DFT results

HSE06 on r2SCAN geometries predicts that Mn substituting for Ga at the As core of a 30° Shockley partial in GaAs (gallium(III) arsenide) [F-43m, no. 216] (Burgers vector 1/6⟨112⟩, line along ⟨110⟩, glide plane (111), core structure: glide set, with its core atoms paired along the line, one defect per 16.0 Å of line) (remark: not checked against measurements) has a most stable charge state (at the core, Fermi level at mid-gap) of -1 e, a most stable charge state (in the bulk, Fermi level at mid-gap) of -1 e and a transition level above the bulk valence band (0/-1, in the bulk) of 0.09 eV. r2SCAN+rVV10 on r2SCAN geometries gives interstitial Ru in amorphous Nb2O5 (Fermi level at mid-gap) (remark: not checked against measurements; a learned potential made the glass) a most stable charge state of 3 e. HSE06 on r2SCAN geometries predicts that interstitial Li in amorphous GeO2 (Fermi level at mid-gap) (remark: not checked against measurements; a learned potential made the glass) has a most stable charge state of 1 e. r2SCAN meta-GGA gives an extra K atom in amorphous GeO2 (Fermi level at mid-gap) (remark: not checked against measurements; a learned potential made the glass) a most stable charge state of 1 e. HSE06 on r2SCAN geometries gives As on Si's site at the 30° Shockley partial in Si [Fd-3m] (Burgers vector 1/6⟨112⟩, line along ⟨110⟩, glide plane (111), core structure: glide set, with its core atoms paired along the line, one defect per 15.4 Å of line) (remark: not checked against measurements) a most stable charge state (at the core, Fermi level at mid-gap) of 1 e and a most stable charge state (in the bulk, Fermi level at mid-gap) of 1 e. HSE06 on r2SCAN geometries predicts that interstitial Cu in amorphous Y2O3 (Fermi level at mid-gap) (remark: not checked against measurements; a learned potential made the glass) has a most stable charge state of 1 e. r2SCAN meta-GGA gives interstitial Ru in amorphous LaAlO3 (Fermi level at mid-gap) (remark: not checked against measurements; a learned potential made the glass) a most stable charge state of 2 e. DD-PBE0 on r2SCAN geometries predicts that one extra Ru atom in carbon-doped silicon oxide (SiCOH) with a 1:3 methyl-to-Si ratio (Fermi level at mid-gap) (remark: not checked against measurements; the glass is a bond-switching model) has a most stable charge state of 1 e. HSE06 on r2SCAN geometries predicts that interstitial Na in amorphous MgAl2O4 (Fermi level at mid-gap) (remark: not checked against measurements; a learned potential made the glass) has a most stable charge state of 1 e. DD-PBE0 on r2SCAN geometries gives interstitial Al in amorphous ZrO2 (Fermi level at mid-gap) (remark: not checked against measurements; a learned potential made the glass) a most stable charge state of 3 e. PBEsol on r2SCAN geometries gives an additional Al atom in organosilicate glass (SiCOH) with a 25% fraction of CH2 bridging groups (Fermi level at mid-gap) (remark: not checked against measurements; the glass is a bond-switching model) a most stable charge state of 1 e. HSE06 on r2SCAN geometries predicts that fluorine on the carbon sublattice at the C core of a basal 90° Shockley partial in SiC (carborundum) [P63mc, no. 186] (4H polytype, Burgers vector 1/3⟨1-100⟩, line along ⟨11-20⟩, glide plane (0001), core structure: glide set, with the double-period reconstruction, one defect per 12.3 Å of line) (remark: not checked against measurements) has a most stable charge state (at the core, Fermi level at mid-gap) of 1 e, a most stable charge state (in the bulk, Fermi level at mid-gap) of 1 e, a transition level above the bulk valence band (+1/-1, at the core) of 2.62 eV, a transition level above the bulk valence band (+3/+1, in the bulk) of 1.12 eV, a transition level above the bulk valence band (+1/0, in the bulk) of 2.88 eV and a transition level above the bulk valence band (0/-1, in the bulk) of 3.02 eV.